## orthorhombic intermetallic CeCoOs in Imma
r²SCAN results
N(E_F): 1.07 per eV per atom

## monoclinic P₅SeY₆ in C2/m
r²SCAN results
N(E_F): 0.16 per eV per atom